First-principles data

rev-vdW-DF2 predicts that the elementary step C₂H₅* + * → CH₃* + CH₂* on Ru(10-11) has a stretched C–C distance of the dissociating bond in the transition state of 2.05 Å, an absolute value of the transition-state imaginary frequency, frozen slab of 523 cm^-1, a Bader charge on the adsorbate in the transition state (net) of -0.37 e and a ΔZPE‡ (forward) of -0.09 eV.